Compound & Case & Method & Remark & Orders of magnitude by which uptake on Mo(110) is faster than on Si$_{3}$N$_{4}$ at 150 °C \\
\hline
Mo(110) (bare) against a-Si$_{3}$N$_{4}$ terminated by NH$_{2}$ at 4.3 per nm² and NH at 4.3 per nm² & initial uptake of dicarbonyl(methylcyclopentadienyl)(nitrosyl)molybdenum after the inhibitor acetic acid (100 Pa; a layer with a one-molecule gap in each cell wherever it stays), p$_{precursor}$ = 10 Pa & transition-state theory on optB88-vdW//r²SCAN+rVV10 (no better than guessing on published processes) & r2SCAN+rVV10 missed its lab check on sticking probabilities; first steps on ideal surfaces, not a film's selectivity; one patch of a glass that a learned potential made; the slab has a lower form; this approach missed its lab check on selectivity & 12.8 \\